## HfS2(0001)/SnSb2Te4(0001) interface
r2SCAN+rVV10 results
W_sep: 0.23 J m⁻²
smallest cross-interface atomic separation: 3.57 Å
interface dipole: 0.26 eV

## MgF2(110)/δ-NbN(100) interface
r2SCAN+rVV10 results
remark: this method missed its lab check
film-normal component of the film material's bulk static dielectric tensor: 5.29
optical permittivity ε_opt of the film material (bulk crystal, along the film normal): 1.96

## a-Al0.7Ga0.3O1.29N0.14/4H-SiC interface
r2SCAN with hybrid band edges results
remark: a learned potential made the glass
hole barrier height: 2.309 eV

## MnSe(100)/rhombohedral LaAlO3(01-12) interface
r2SCAN+rVV10 results
smallest cross-interface atomic separation: 1.97 Å

## Cu3Au(110)/HgCdTe2(112) [zincblende (110)] interface
r2SCAN+rVV10 results
remark: this method failed a lab check: work of separation
W_sep: 1.42 J m⁻²

## Ta2Co/AlGaN2(000-1) stack
r2SCAN results
areal energy density of the interface: 0.93 J m⁻²

## SiTe2(01-11)/CaO(100) interface
r2SCAN+rVV10 results
remark: this method failed a lab check: work of separation
W_sep: 0.26 J m⁻²

## F-43m ZnTe(110) on I-42d CuInSe2(110)
r2SCAN+rVV10 results
ΔEv (ZnTe relative to CuInSe2): -0.20 eV

## MgO(100)/Bi2Se3O10(11-1) interface
r2SCAN+rVV10 results
W_sep: 0.57 J m⁻²
smallest cross-interface atomic separation: 2.04 Å
interface dipole: -0.63 eV

## CuPd(110) coating on berlinite-type AlPO4(10−12)
r2SCAN+rVV10 results
film–substrate separation: 1.99 Å

## Hf5Si3(0001)/PtTe(0001) interface
r2SCAN+rVV10 results
W_sep: 2.10 J m⁻²
smallest cross-interface atomic separation: 2.75 Å
work function of Hf5Si3 minus that of PtTe: -1.62 eV

## Au2O3(010) on CaSnF6(01-12)
r2SCAN+rVV10 with HSE06 band edges results
ΔEv (Au2O3 relative to CaSnF6): 3.47 eV
ΔEc (Au2O3 relative to CaSnF6): -2.00 eV

## WGe2/AlN(10-10) stack
r2SCAN results
areal energy density of the interface: 2.34 J m⁻²

## NbIr3(100)/Cu2ZnGeTe4(001) interface
r2SCAN+rVV10 results
remark: this method failed a lab check: work of separation
W_sep: 2.99 J m⁻²

## Pm-3m NdB6(111) on I4/mcm TlInSe2(110)
r2SCAN+rVV10 with HSE06 band edges results
remark: this method failed a lab check: a barrier's change between two metals on one substrate; 4f levels left out
hole Schottky barrier: 0.74 eV

## P63/mmc LiNbO2(0001) on Pnnm FeP2(001)
r2SCAN+rVV10 results
W_sep: 1.06 J m⁻²
smallest cross-interface atomic separation: 2.37 Å
interface dipole: -3.09 eV